Computed values

When AuCd2O6Pu (C2/m) is calculated with r2SCAN+U, the average Bader volume of Cd is 15.9 Å^3, the average Bader volume of Au is 19.8 Å^3, the average Bader volume of Pu is 15.7 Å^3 and the average Bader volume of O is 13.6 Å^3. When Cu4O8Sr2Y (Cmmm) is calculated with r²SCAN, the largest sphere-integrated spin magnetic moment is 0.47 μ_B. We ran r2SCAN+rVV10 on AcNa3Sc2Te6 (C2/m) and found that its per-atom electron population of the occupied Sc(3d) states is 1.6, its centroid of the occupied Sc 3d PDOS (E_VBM = 0) is -1.86 eV, its per-atom electron population of the occupied Ac(6d) states is 2.0, its per-atom electron population of the occupied Ac(5f) states is 0.5, its centroid of the occupied Ac 5f PDOS (E_VBM = 0) is -2.60 eV and its per-atom electron population of the occupied Te(5s) states is 1.7. We ran r²SCAN on PrMnGe (P4/nmm) and found that its average volume per atom is 22 A^3/atom. We ran r²SCAN on CuF8Hg2 (C2/m) and found that its formation energy is -1.5 eV per atom. When Al3NiRu2 (Cmmm) is calculated with r²SCAN, the C11 is 375 GPa, the C12 is 120 GPa, the C13 is 133 GPa, the C22 is 362 GPa, the C23 is 124 GPa and the C33 is 359 GPa. When Ca2MoO6Ta (P2_1/m) is calculated with r2SCAN+U, the average Bader volume of Ca is 11.6 Å^3, the average Bader volume of Ta is 9.0 Å^3, the average Bader volume of Mo is 12.1 Å^3 and the average Bader volume of O is 13.1 Å^3. When CsAgCu2I4 (I222) is calculated with r2SCAN+rVV10, the shortest Cu–I bond length is 2.44 Å, the shortest Ag–I bond length is 2.85 Å and the shortest Cs–I bond length is 3.81 Å.